a-In-Ga-O (cation ratio In:Ga = 1:5), O atom (bonded to 3 Ga; 3.69 Å from the defect) at interstitial H (charge -1; as a hydroxyl; nearest metals Ga at 2.5 Å, In at 2.6 Å, Ga at 2.7 Å, Ga at 3.0 Å and Ga at 3.1 Å); r²SCAN (remark: not checked against measurements; a learned potential made the glass; metals trap two of the electrons, and in HSE06 such forms are almost never as stable as charge +1; without the cell's charged background, about 0.2 eV higher per unit of positive charge; with the core hole its sign may differ); ΔEB(O 1s, initial state) with respect to the pristine-film O average -0.36 eV; ΔEB(O 1s, initial state) with respect to the same site in the defect-free cell -0.05 eV